Simulation summary

Ti₅Mo₄ in P-3m1, No. 164, biaxially strained by -1.2% in the (10-10) plane by HSE03 => density of states within about 0.2 eV of the Fermi energy 0.855 states/eV per atom, strain energy 3.938 meV/atom, half-trace of the in-plane stress tensor (compression negative) -3.249 GPa
Co7Au in Fm-3m, on the lattice of Co7Cu by SevenNet-0 (machine-learned potential) => VRH shear modulus G 73.23 GPa, polycrystalline Young's modulus (Hill) 200.2 GPa, stiffness matrix element C11 309.9 GPa, stiffness matrix element C12 220.8 GPa, stiffness matrix element C44 102.2 GPa, Poisson's ratio (Voigt–Reuss–Hill average) 0.367
BaNiO3 in P63mc by DFT (LDA) => theoretical min. direct gap 1.181 eV
InBN₂ in P3m1, No. 156 by PET-OMat-S (machine-learned potential) => min. optical phonon freq. at Γ (imag. as negative) 170.2 cm^-1